Simulation summary

Fr3RbAu4 (Pmmm) by TASK -> m_e* 0.30 m_e
Sr3PbS4 (P4/mmm) by mBEEF -> m_e* 0.25 m_e
Hg2MgZnSe4 (Aem2) by r²SCAN -> m_e* 0.08 m_e
BaSrTl4Se4 (P2/m), cell parameters taken from BaSrTl4S4 by rVV10 -> m_e* 0.40 m_e
Ag4Cl2IBr (I-4) by AM05 -> m_e* 0.24 m_e
hexagonal Ge2Bi2Te5 (P-3m1), -1.6% biaxial strain in the (0001) plane by rev-vdW-DF2 -> m_e* 0.14 m_e
SiC (P3m1), +1% uniaxial strain along [1-100] by mBJ -> m_e* 0.39 m_e; vs measured: unstrained SiC (alpha, wurtzite, P63mc): electron mass = 0.6 m_e (300 K)
Ga2AlP2As (Pmm2) by r²SCAN -> m_e* 0.33 m_e
BiSF (P63mc) by HSE06+D3(BJ) -> m_e* 0.53 m_e
Zr2SnSiO8 (Imm2), on the lattice of Ge2SnSiO8 by PBEsol -> m_e* 1.28 m_e
PdS2Br6 (P-1), external pressure of 4 GPa by optB88-vdW -> m_e* 0.39 m_e
PbB2SnO6 (R-3) by PBEsol -> m_e* 0.50 m_e
Pb2HgTe2Cl2 (C2/m) by r²SCAN (remark: doubtful) -> m_e* 0.36 m_e
CsKZn2Sb2 (P-3m1) by PBEsol+D3 (remark: doubtful) -> m_e* 0.06 m_e
Ca4PdO6 (R-3c) by PBEsol -> m_e* 1.72 m_e
C22H10Cl4N2 (P-1) by HSE06+D3(BJ) -> m_e* 2.35 m_e
C8H18N2Se4 (C2/m) by LDA -> m_e* 1.42 m_e
SiO2 (Cc) by WC -> m_e* 1.55 m_e; vs measured: SiO2 (amorphous): electron mass = 0.5 m_e (film, tunnelling effective mass, thermally grown thin oxide, Fowler-Nordheim tunnelling)
CH4N2Se (Pmc21), strained +5.4% in shear between [100] and [001] by r²SCAN -> m_e* 1.94 m_e
LaLuSc2Se6 (P3m1), ε_[1-100] = -4.5%, uniaxial by r²SCAN (remark: doubtful) -> m_e* 0.79 m_e
iodine trichloride (P-1), external pressure of 1.5 GPa by mTASK (remark: doubtful) -> m_e* 0.73 m_e
Ba2SrSb2 (P-3m1) by EV93 -> m_e* 0.42 m_e
Pb2Cd6Se7S (Cm), on the lattice of Pb2Sn6Se7S by PBEsol -> m_e* 0.18 m_e
BaSrCa4P2Bi2 (I4mm) by AK13 -> m_e* 2.61 m_e
LiLa2FeO6 (R-3) by r²SCAN (remark: not the ground state) -> m_e* 1.50 m_e
15R-zinc sulphide (R3m), under biaxial strain of +4.5% in the (0001) plane, other dimensions fixed by TPSS -> m_e* 0.17 m_e; vs measured: unstrained ZnS (hexagonal (C6v)): electron mass = 0.28 m_e (single crystal)
beta-aluminum titanate (Cmcm), ε = +2% along [001], all other strain components zero by vdW-DF2 -> m_e* 2.38 m_e
GeBi4S7 (Cm) by rev-vdW-DF2 -> m_e* 0.21 m_e
CaBi2SnO6 (R3) by SCAN -> m_e* 0.99 m_e
C10H8ClNO2S (P-1) by HSE06+D3 (remark: doubtful) -> m_e* 3.79 m_e
MgGa2SnN4 (Pmm2) by PBEsol -> m_e* 0.11 m_e
LiCa2AgCl6 (R3), at 2 GPa by N12 -> m_e* 0.57 m_e